Computed values

## pristine Cu(111), surface Cu atom (bonded to 9 Cu, and to O of the adsorbate; 0.1 Å above the adsorbate-free surface's top heavy atom; one of 2 alike) beside the adsorbed product of the step OH* → O* + H* (earlier: OH is adsorbed alone), areal coverage of 1.14 per square nanometer
RPBE ΔSCF on r²SCAN+rVV10 geometries results
remark: the product may have lower forms
Cu 2p3/2 binding energy (referenced to the Fermi level, calibrated to one measured line): 932.42 eV
binding energy offset of the copper 2p3/2 photoemission peak from the substrate's own peak: -0.39 eV

## pristine Cu2O(111), surface Cu atom (bonded to O, and to O of the adsorbate; 0.5 Å below the adsorbate-free surface's top heavy atom; one of 2 alike) beside reacted 2,2,6,6-tetramethyl-3,5-heptanedione (enol) (split into C11H19O2 (on Cu) and H (on O)), areal coverage of 0.81 per square nanometer
HSE06 ΔSCF on r²SCAN+rVV10 geometries results
remark: its lab check passed, but had no case like this; another termination may be more stable; the surface is metastable, as it has a lower form; includes a rearrangement of the slab; its calibration, in a metal, may not carry over; other products may be lower; less sure for a transition metal in a compound
BE(Cu 2p3/2) relative to E_vac of the surface prior to adsorption (single-line experimental calibration): 937.69 eV